Calculated properties

When one In atom on free-standing pristine monolayer 1T-TiS2 (where it lands) is calculated with r2SCAN+rVV10 (remark: this method missed its lab check), the distance from the sheet's mid-plane is 3.45 Å. We ran r2SCAN+rVV10 on an Mg adatom on suspended graphene containing a divacancy (DV) (most stable binding configuration) and found that its distance from the sheet's mid-plane is 0.92 Å, its Bader charge of Mg is 1.65 e, its Hirshfeld moment of Mg is 0.00 μB, its net spin moment is 0 μB and its shortest Mg-C distance is 2.11 Å.